{"compound": "AlCoFeSi(1 1 0) surface", "space_group": "F-43m", "method": "PET-MAD, on structures that it relaxed and DFT didn't", "remark": "on (110), with the saddle 0.02 eV below the gas", "barrier to splitting gaseous H2O by a learned potential, which relaxed the structures [eV]": 0.00}
{"compound": "Au4Cu4Ni11Pt20Zn3(1 0 0) surface", "space_group": "Cmmm", "method": "PET-MAD, on structures that it relaxed and DFT didn't", "remark": "on (100), next to Au", "barrier to splitting gaseous H2O by a learned potential, which relaxed the structures [eV]": 1.49, "barrier to splitting adsorbed H2O by a learned potential, which relaxed the structures [eV]": 1.68, "transition-state energy for splitting H2O by a learned potential, which relaxed the structures [eV]": 1.49, "energy of H2O's fragments side by side by a learned potential, which relaxed the structures [eV]": 1.06}
{"compound": "Ge5Y2(1 1 2) surface", "space_group": "Pmmn", "method": "PET-MAD, on structures that it relaxed and DFT didn't", "remark": "on (112), with the saddle 0.62 eV below the gas", "barrier to splitting gaseous H2O by a learned potential, which relaxed the structures [eV]": 0.00}
{"compound": "Hf3SnN2", "space_group": "P63/mmc", "system": "(0001) surface", "method": "PET-MAD, on structures that it relaxed and DFT didn't", "remark": "on the Hf side of (0001), with the saddle 0.42 eV below the gas", "barrier to splitting gaseous H2O by a learned potential, which relaxed the structures [eV]": 0.00}
{"compound": "Ag13N11Ta12(0001) surface", "space_group": "P-6m2", "method": "PET-MAD, on structures that it relaxed and DFT didn't", "remark": "on the second side of (0001), next to Ag", "barrier to splitting gaseous H2O by a learned potential, which relaxed the structures [eV]": 1.31, "barrier to splitting adsorbed H2O by a learned potential, which relaxed the structures [eV]": 1.57, "transition-state energy for splitting H2O by a learned potential, which relaxed the structures [eV]": 1.31, "energy of H2O's fragments side by side by a learned potential, which relaxed the structures [eV]": 0.68}
{"compound": "InO2V(0 0 1) surface", "space_group": "C2/m", "method": "PET-MAD, on structures that it relaxed and DFT didn't", "remark": "on (001), nearest to In", "barrier to splitting gaseous H2O by a learned potential, which relaxed the structures [eV]": 1.40, "barrier to splitting adsorbed H2O by a learned potential, which relaxed the structures [eV]": 1.68, "transition-state energy for splitting H2O by a learned potential, which relaxed the structures [eV]": 1.40}
{"compound": "Pd13Tl2", "space_group": "Fmmm", "system": "(001) surface", "method": "PET-MAD, on structures that it relaxed and DFT didn't", "remark": "on (001), next to Pd", "barrier to splitting gaseous H2O by a learned potential, which relaxed the structures [eV]": 0.39, "barrier to splitting adsorbed H2O by a learned potential, which relaxed the structures [eV]": 0.85, "transition-state energy for splitting H2O by a learned potential, which relaxed the structures [eV]": 0.39, "energy of H2O's fragments side by side by a learned potential, which relaxed the structures [eV]": -0.27}
{"compound": "Pd5Tl(0 0 1) surface", "space_group": "Pmm2", "method": "PET-MAD, on structures that it relaxed and DFT didn't", "remark": "on the Pd5Tl side of (001), next to Pd", "barrier to splitting gaseous H2O by a learned potential, which relaxed the structures [eV]": 0.30, "barrier to splitting adsorbed H2O by a learned potential, which relaxed the structures [eV]": 0.80, "transition-state energy for splitting H2O by a learned potential, which relaxed the structures [eV]": 0.30, "energy of H2O's fragments side by side by a learned potential, which relaxed the structures [eV]": -0.33}
{"compound": "Ca3Pb13Pd4(1 1 0) surface", "space_group": "Pm-3n", "method": "PET-MAD, on structures that it relaxed and DFT didn't", "remark": "on (110), O next to Ca, H to Ca and Pb", "barrier to splitting gaseous H2O by a learned potential, which relaxed the structures [eV]": 0.37, "barrier to splitting adsorbed H2O by a learned potential, which relaxed the structures [eV]": 1.19, "transition-state energy for splitting H2O by a learned potential, which relaxed the structures [eV]": 0.37, "energy of H2O's fragments side by side by a learned potential, which relaxed the structures [eV]": -0.25}
{"compound": "CaP2Zr(10-14) surface", "space_group": "R-3m", "method": "PET-MAD, on structures that it relaxed and DFT didn't", "remark": "on (10−14), with the saddle 0.05 eV below the gas", "barrier to splitting gaseous H2O by a learned potential, which relaxed the structures [eV]": 0.00}
{"compound": "γ''-NbNi3(1 1 2) surface", "method": "PET-MAD, on structures that it relaxed and DFT didn't", "remark": "on (112), with the saddle 0.28 eV below the gas", "barrier to splitting gaseous H2O by a learned potential, which relaxed the structures [eV]": 0.00}
{"compound": "Sn4Os3O14", "space_group": "Cmmm", "system": "(100) surface", "method": "PET-MAD, on structures that it relaxed and DFT didn't", "remark": "on (100), with the saddle 0.50 eV below the gas", "barrier to splitting gaseous H2O by a learned potential, which relaxed the structures [eV]": 0.00}
{"compound": "NiTe14Zr7(0001) surface", "space_group": "P-3", "method": "PET-MAD, on structures that it relaxed and DFT didn't", "remark": "on (0001), next to Ni", "barrier to splitting gaseous H2O by a learned potential, which relaxed the structures [eV]": 1.27, "barrier to splitting adsorbed H2O by a learned potential, which relaxed the structures [eV]": 1.82, "transition-state energy for splitting H2O by a learned potential, which relaxed the structures [eV]": 1.27, "energy of H2O's fragments side by side by a learned potential, which relaxed the structures [eV]": 1.23}